- carbon substituted for silicon near the interface of SiO₂ with the (11̄00) face of 4H-SiC, 1.3 Å into 4H-SiC from interface 2, site bonded to 3 C + 1 O: HISS (remark: one site in one model; one charge is only metastable; includes a wider rearrangement of the stack; its rebonding leaves an atom further out short of a bond; the same calculation in HSE06 missed its lab check) Et − Ev (+2/+1), 4H-SiC -0.85 eV
- interstitial C atom close to the interface between Al₂O₃ and 4H-SiC(0001), 0.7 Å into the amorphous Al2O3 from interface 1, the Si face, (0001), of 4H-SiC against Al2O3, bonded to 1 C + 3 Si at charge +2, bonded to 4 Si at charge -2: TASK (remark: one site in one model; a metastable level in HSE06; includes a wider rearrangement of the stack; its depth differs with its charge; the same calculation in HSE06 missed its lab check) Et − Ev (+2/+1), 4H-SiC 2.48 eV